First-principles data

rVV10 predicts that ordered InSe₀.₂₅S₀.₇₅ (Pm, monoclinic) (remark: doubtful: the gap is so narrow that the bands may be inverted) has a directionally averaged hole effective mass (harmonic mean) of 0.101 m_0.
HSE06 gives gamma-TiAl (P4/mmm) (-2% uniaxial strain along [001]) an electronic density of states near the Fermi level (within about 0.2 eV) of 0.562 states/eV per atom, a mean carrier speed at the Fermi energy of 5.410 10⁵ m/s, an energy difference ΔE with respect to the unstrained lattice of 3.561 meV atom⁻¹ and a σ_uniaxial (tensile > 0) of -2.900 GPa.
HSE06 predicts that La₂Pt₄ZnAg₃ (C222, orthorhombic) has a calculated band-gap energy of 0.00 eV.
PET-OMAD-S (machine-learned potential) predicts that Na₄H₂ClBr (P2/m, monoclinic) (6 GPa) has a cell volume per atom of 16.2 Å3/atom.